{"formula": "BeCd4S5", "sg": "I-4", "case": "+1.5% biaxial strain in the (001) plane", "xc": "HSE06", "a [Å]": 9.069, "unit cell dimension c [Å]": 5.582, "crystal density [g cm⁻³]": 4.477, "average distance from each atom to its closest neighbor [Å]": 2.342, "d_min(Be–first shell) [Å]": 2.145, "longest Be–neighbour distance in the first coordination sphere [Å]": 2.145}